## amorphous SiO2 surface with an OH density of 4.1 nm⁻², tetrakis(dimethylamido)zirconium adsorbed on a full inhibitor layer of acetic acid (bound by AcOH + OH* → C2H3O2* + H2O; 3.4 per nm²), 1.45 nm² surface unit cell, gas-phase pressure of 10 Pa
transition-state theory on optB88-vdW//r2SCAN+rVV10 results
remark: not checked against measurements; one patch of a glass that a learned potential made; the slab has a lower form; with estimated vibrations
log10 of the equilibrium fractional coverage by the intact molecule, ignoring reactions (250 °C): -6.7